Zr2PdGe2 (P4/mbm, #127); SevenNet-l3i5 (machine-learned potential); B0 128 GPa